Relaxed structures from a DFT study of Au on Si's site next to interstitial Li in Si (Fd-3m)

They can include metastable forms, forms that only their symmetry keeps from distorting, and reference structures, such as a clean host or a free molecule. Many lattices were held, and may come from another functional. Learned potentials proposed many of the starting structures, and made any amorphous part.

A supercell with the defect (1 Au, 1 Li and 215 Si atoms, charge +1, net moment 1 μB), relaxed in HSE06:
217
Lattice="16.3327 0 0 0 0 16.3327 0 -16.3327 0" pbc="T T T"
Au 6.198 -15.561 0.608
Si 8.889 -12.907 0.64
Si 3.324 -2.103 0.639
Si 0.669 -15.65 0.676
Si 11.573 -15.647 0.678
Si 3.425 -12.968 0.657
Si 14.29 -12.927 0.677
Si 0.69 -10.218 0.674
Si 6.13 -10.214 0.675
Si 11.588 -10.189 0.676
Si 3.405 -7.491 0.68
Si 8.846 -7.486 0.678
Si 14.291 -7.486 0.681
Si 0.656 -4.789 0.693
Si 6.128 -4.763 0.677
Si 11.558 -4.753 0.679
Si 8.819 -1.995 0.677
Si 14.285 -2.044 0.681
Si 10.208 -14.283 2.026
Si 15.643 -14.292 2.041
Si 2.057 -11.587 2.039
Si 7.496 -11.59 2.013
Si 12.93 -11.566 2.038
Si 4.77 -8.853 2.035
Si 10.206 -8.851 2.036
Si 15.657 -8.852 2.041
Si 2.042 -6.134 2.042
Si 7.484 -6.128 2.04
Si 12.92 -6.124 2.042
Si 4.758 -3.422 2.047
Si 10.194 -3.379 2.043
Si 15.637 -3.411 2.043
Li 4.757 -0.699 2.049
Si 12.929 -0.678 2.039
Si 4.688 -14.339 2.116
Si 1.997 -0.697 2.05
Si 7.494 -0.677 2.134
Si 14.286 -15.653 3.404
Si 8.872 -15.635 3.427
Si 6.148 -12.969 3.38
Si 0.672 -12.928 3.395
Si 11.569 -12.929 3.398
Si 3.412 -10.218 3.394
Si 8.843 -10.22 3.392
Si 14.291 -10.207 3.4
Si 0.683 -7.494 3.404
Si 6.125 -7.491 3.4
Si 11.566 -7.491 3.399
Si 3.393 -4.772 3.412
Si 8.853 -4.77 3.395
Si 14.283 -4.772 3.406
Si 0.658 -2.06 3.419
Si 11.571 -2.038 3.403
Si 3.311 -15.638 3.495
Si 6.166 -2.103 3.481
Si 4.767 -11.587 4.748
Si 1.975 -14.261 4.83
Si 7.496 -14.293 4.78
Si 12.928 -14.288 4.762
Si 10.208 -11.569 4.758
Si 15.649 -11.564 4.763
Si 2.045 -8.857 4.761
Si 7.488 -8.854 4.755
Si 12.93 -8.847 4.761
Si 4.763 -6.134 4.763
Si 10.211 -6.129 4.762
Si 15.651 -6.132 4.764
Si 7.522 -3.46 4.825
Si 2.034 -3.412 4.772
Si 12.926 -3.408 4.765
Si 4.755 -0.697 4.808
Si 10.226 -0.683 4.779
Si 15.637 -0.684 4.77
Si 6.129 -15.65 6.136
Si 11.578 -15.646 6.134
Si 3.41 -12.928 6.133
Si 8.854 -12.923 6.132
Si 14.291 -12.929 6.122
Si 0.682 -10.21 6.123
Si 6.131 -10.218 6.115
Si 11.57 -10.207 6.12
Si 3.402 -7.494 6.123
Si 8.846 -7.489 6.119
Si 14.29 -7.488 6.124
Si 0.675 -4.773 6.131
Si 6.112 -4.789 6.149
Si 11.566 -4.766 6.125
Si 3.386 -2.06 6.147
Si 8.857 -2.036 6.139
Si 14.283 -2.048 6.13
Si 0.652 -15.668 6.154
Si 4.764 -14.292 7.495
Si 10.211 -14.288 7.489
Si 15.643 -14.286 7.495
Si 2.042 -11.564 7.489
Si 7.489 -11.565 7.488
Si 12.932 -11.565 7.48
Si 4.764 -8.853 7.48
Si 10.211 -8.843 7.48
Si 15.653 -8.847 7.485
Si 2.042 -6.132 7.487
Si 7.491 -6.136 7.494
Si 12.93 -6.125 7.486
Si 4.762 -3.411 7.501
Si 10.212 -3.407 7.495
Si 15.649 -3.406 7.489
Si 2.036 -0.685 7.501
Si 7.487 -0.683 7.495
Si 12.93 -0.683 7.492
Si 14.293 -15.652 8.845
Si 8.85 -15.649 8.849
Si 0.684 -12.929 8.846
Si 6.128 -12.927 8.848
Si 11.575 -12.924 8.842
Si 3.406 -10.207 8.847
Si 8.851 -10.198 8.843
Si 14.293 -10.207 8.845
Si 0.681 -7.488 8.848
Si 6.125 -7.486 8.847
Si 11.569 -7.484 8.846
Si 14.289 -4.764 8.849
Si 3.401 -15.653 8.852
Si 3.399 -4.772 8.855
Si 8.846 -4.764 8.851
Si 0.675 -2.048 8.855
Si 6.124 -2.044 8.852
Si 11.568 -2.041 8.852
Si 2.043 -14.288 10.209
Si 7.491 -14.285 10.207
Si 12.945 -14.284 10.193
Si 4.767 -11.565 10.208
Si 10.215 -11.559 10.197
Si 15.658 -11.565 10.206
Si 2.045 -8.847 10.208
Si 7.492 -8.833 10.201
Si 12.932 -8.844 10.206
Si 4.763 -6.124 10.217
Si 10.21 -6.121 10.209
Si 15.652 -6.125 10.208
Si 2.04 -3.408 10.212
Si 7.487 -3.4 10.213
Si 12.928 -3.402 10.21
Si 4.766 -0.678 10.209
Si 10.209 -0.677 10.21
Si 15.646 -0.683 10.208
Si 11.596 -15.648 11.542
Si 0.671 -15.646 11.56
Si 6.127 -15.647 11.565
Si 3.407 -12.929 11.569
Si 8.859 -12.919 11.554
Si 14.296 -12.924 11.563
Si 0.685 -10.206 11.568
Si 6.129 -10.189 11.55
Si 11.572 -10.201 11.566
Si 3.406 -7.491 11.572
Si 8.848 -7.476 11.57
Si 14.292 -7.484 11.569
Si 0.68 -4.766 11.572
Si 6.127 -4.753 11.58
Si 11.567 -4.759 11.571
Si 3.403 -2.038 11.568
Si 8.843 -2.035 11.574
Si 14.286 -2.041 11.57
Si 4.779 -14.282 12.929
Si 10.256 -14.274 12.882
Si 15.649 -14.288 12.927
Si 2.047 -11.569 12.93
Si 12.941 -11.559 12.923
Si 7.5 -11.539 12.895
Si 4.769 -8.851 12.932
Si 10.211 -8.836 12.927
Si 15.658 -8.843 12.927
Si 2.043 -6.129 12.927
Si 7.485 -6.117 12.936
Si 12.929 -6.121 12.928
Si 4.762 -3.379 12.944
Si 10.205 -3.395 12.933
Si 15.643 -3.407 12.926
Si 2.027 -0.683 12.912
Si 7.494 -0.655 12.935
Si 12.928 -0.677 12.929
Si 8.91 -15.618 14.228
Si 6.165 -12.907 14.249
Si 3.378 -15.635 14.265
Si 14.289 -15.649 14.288
Si 0.673 -12.922 14.284
Si 11.584 -12.919 14.279
Si 3.413 -10.22 14.295
Si 8.856 -10.201 14.282
Si 14.295 -10.198 14.287
Si 0.686 -7.489 14.292
Si 6.128 -7.486 14.292
Si 11.568 -7.476 14.29
Si 3.411 -4.77 14.285
Si 8.842 -4.75 14.296
Si 14.287 -4.764 14.292
Si 0.667 -2.036 14.281
Si 6.129 -1.995 14.319
Si 11.564 -2.035 14.295
Si 2.025 -14.293 15.642
Si 12.931 -14.285 15.647
Si 7.588 -14.241 15.55
Si 4.792 -11.59 15.642
Si 15.649 -11.565 15.649
Si 10.243 -11.539 15.638
Si 2.05 -8.854 15.65
Si 7.49 -8.85 15.648
Si 12.937 -8.833 15.646
Si 15.644 -6.136 15.647
Si 1.981 -3.46 15.616
Si 4.671 -0.676 15.644
Si 10.203 -0.655 15.645
Si 4.765 -6.128 15.654
Si 10.202 -6.117 15.653
Si 7.478 -3.382 15.66
Si 12.925 -3.4 15.651
Si 15.642 -0.683 15.651
